First-principles data

formula; space group; system; method; remark; result
wurtzite AlN with Ca replacing Al at the 180° domain wall on (213̄0); -; IDB*-type boundary kinked every 2½ cells, advancing by displacement of its kinks, defect in the -1 charge state, 82 Å² of wall per defect; r2SCAN on r2SCAN+rVV10 geometries; not checked against measurements; DW migration barrier, defect-free, same wall area 1.027 eV
aqueous conversion of [Ca(H2O)9]²⁺ (tricapped trigonal prismatic, singlet) to [Ca(H2O)7]²⁺ (pentagonal bipyramidal, singlet); -; H₂O(l) used to balance the equation; PBE0-D3(BJ)/SMD//B3LYP-D4 with no outer waters; not checked against measurements; ΔG° at 25 °C -21.1 kJ/mol
2H-MoS2; P63/mmc; interstitial Mg; HSE; "a lower state may be missing; a less sure level; may be too deep; a charge may not be stable; this method missed its lab check"; "E(2+/+) - E_VBM 1.05 eV; E_CBM - E(2+/+) 0.40 eV; E(+/0) - E_VBM 1.20 eV; E_CBM - E(+/0) 0.25 eV"
monoclinic HfO₂; -; complex of S substituting for O and H in an interstitial position, charge +1, at a 3-fold site of O, C1 symmetry, local vibrational mode: the highest of 2, mainly a stretch of O-H; RPBE at r2SCAN's lattice; -; mode frequency (harmonic) 3482 1/cm
magnesium nickel phosphide (Mg₂Ni₃P); R3̄m; -; RPBE; not checked against measurements; "square of the intraband plasma energy along the a axis 12.6 eV²; square of the intraband plasma energy along the c axis 44.2 eV²"
an isolated pair of neutral Na and La atoms; -; lowest electronic state found, relative to the separate atoms; scalar-relativistic r2SCAN; "not checked against measurements; r2SCAN's free La atom has a configuration that isn't the lowest in CCSD(T)"; "interaction potential at an internuclear distance of 2.6 Å 0.131 eV; interaction potential at an internuclear distance of 2.8 Å -0.190 eV"
otherwise clean Si(001)-2×1; -; "reaction Si2H5* → SiH2* + SiH3* (decomposition of an adsorbed fragment; the group's SiH3 moves to a surface Si atom that is three or more bonds from its site, and its Si atom bonds to a surface Si atom that is bonded to its site) at neighbouring atoms of two dimers in one row (Si-Si2H5 and Si-H), 2.36 nm² cell"; r2SCAN+rVV10; a bare dimer is flat rather than buckled in some state; "final-state Si–Si bond length for the shorter of the two newly formed bonds 2.32 angstrom; product Si-Si bond distance (longer of the two bonds formed) 2.35 angstrom"
LiGe; I41/amd; r2SCAN structure; r2SCAN + spin-orbit coupling + Boltzmann transport with a constant mean free path; the same calculation in r2SCAN missed its lab check; "apparent carrier density 1/(e·abs(⟨RH⟩)) at 295 K 1.55 ×10²² cm⁻³; Hall mobility at 295 K normalized to a 1 nm mean free path 2.18 cm²/Vs"